First-principles data

Compound, Symmetry, Case, Method, Remark, Result
tetragonal lead titanate, -, "Vac_{Ti}^0 center, 30-atom cell, from the pure elements", DFT (PBEsol), -, ΔE_f 13.28 eV
Li2ScTa, Pmm2, "Zn substituting for Li (next to 6 Li, 4 Sc and 2 Ta), 25% Zn", DFT-LDA, -, density of states within about 0.4 eV of the Fermi energy 0.694 states/eV per atom
ScIn3C3, P-6m2, "(11-20) surface, 5.7 Å film", DFT (PBEsol), -, ionization energy 4.28 eV
BeCd2Te3, No. 44, -, r2SCAN meta-GGA, -, frequency of the highest optical mode at Γ in the computed cell 440.1 1/cm
CGe3(11-20) surface, No. 156, 8.9 Å film, PBE+D3, doubtful: it includes the strain energy of another functional's geometry, surface energy σ 0.46 J/m²
CoNiSi4, No. 123, "Si_{Ni}^0 center, 24-atom cell", DFT (PBEsol), -, mean outward NN displacement Δr around the defect 0.094 Å; maximum atomic displacement in the host lattice 0.094 Å
Si2TiZr(0 1 0) surface, No. 26, 15.4 Å film, DFT-LDA, -, density of states within about 0.2 eV of the Fermi energy 0.628 states/eV per atom
TaC, I4/mmm, "B substituting for C, under -2% of biaxial strain in the (001) plane, 1 in 16", DFT (PBE), "doubtful: the k-mesh, or the interpolation on it, may be too coarse", density of states within about 0.4 eV of the Fermi energy 0.314 states/eV per atom